{"formula": "(001) In5Rh2 surface", "sg": "C2/m", "case": "14.3 Å thick film", "xc": "DFT-HSE06", "theoretical band gap [eV]": 0.00}
{"formula": "SrPbHf2O6", "sg": "Amm2", "case": "In substituting for Pb, 1 in 4", "xc": "DFT-HSE06", "theoretical widest gap near the Fermi level [eV]": 1.675, "theoretical gap between filled and empty levels [eV]": 1.568, "net spin moment of the cell [μB]": 1, "largest spin moment on one atom [μB]": 0.217}
{"formula": "(10-10) Co3Zr2Hf surface", "sg": "P-3m1", "case": "7.7 Å thick film", "xc": "HISS", "theoretical band gap [eV]": 0.00}
{"formula": "(11-20) Pb4MgS2Se3 surface", "sg": "R3m", "case": "4.2 Å thick film", "xc": "TASK", "remark": "doubtful: the cells may differ in a second way, such as a distortion that only some of them made, so their differences needn't come from the stated change", "electron affinity [eV]": 2.00}
{"formula": "GaCuPt2Sr", "sg": "I-4m2", "case": "Cu-site Pd, substitution level 1/5", "xc": "DFT-PBEsol", "substitution energy [eV]": -0.02}
{"formula": "Al5ScN6", "sg": "P31m", "xc": "MACE-MPA-0 (machine-learned potential)", "remark": "without LO-TO splitting", "highest zone-center phonon [cm-1]": 746}
{"formula": "AlRuVTa", "sg": "F-43m", "xc": "DFT-PBEsol", "magnetic moment [μB/atom]": 0.71}
{"formula": "PbBa2Br3I3", "sg": "P-62m", "xc": "DFT-r2SCAN", "hole mass (harmonic mean over directions) [m_e]": 0.840, "shear modulus (Hill average) [GPa]": 13.94, "Young's modulus (Hill average) [GPa]": 36.27, "elastic constant C11 [GPa]": 49.22, "elastic constant C12 [GPa]": 21.71, "elastic constant C13 [GPa]": 23.47}
{"formula": "pyrochlore lutetium titanate", "xc": "revTPSS", "volume [Å³/atom]": 11.1}
{"formula": "(10-11) Ca2BaP2 surface", "sg": "P-3m1", "case": "7.2 Å thick film", "xc": "DFT-HSE06", "mean distance to the nearest neighbour [Å]": 2.928, "distance between the film's outermost nuclei [Å]": 5.569, "shortest distance between two atoms [Å]": 2.814}
{"formula": "AlZn4Au3Y2", "sg": "P-4m2", "xc": "DFT-r2SCAN", "lattice constant a [Å]": 3.993, "lattice constant c [Å]": 11.81}
{"formula": "(11-20) GaCuMn surface", "sg": "P-6m2", "case": "4.1 Å thick film", "xc": "DFT-PBEsol", "surface energy [J/m2]": 1.64}
{"formula": "Al6NbTi5", "sg": "Immm", "xc": "DFT-r2SCAN", "volume [Å³/atom]": 16.1}
{"formula": "Pd4RhCa5", "sg": "P4/mmm", "xc": "DFT-PBEsol", "elastic constant C33 [GPa]": 87.94, "elastic constant C44 [GPa]": 30.86, "Poisson's ratio (Hill average)": 0.319, "longitudinal speed of sound in a polycrystal [km/s]": 4.181, "transverse speed of sound in a polycrystal [km/s]": 2.155, "elastic Debye temperature [K]": 263.0}
{"formula": "RhLaSiN", "sg": "P4/nmm", "xc": "DFT-r2SCAN", "volume [Å³/atom]": 16.4}
{"formula": "Hf4InSn", "sg": "P4/mcc", "case": "(101) surface, 8.6 Å film", "xc": "DFT-HSE06", "theoretical band gap [eV]": 0.00}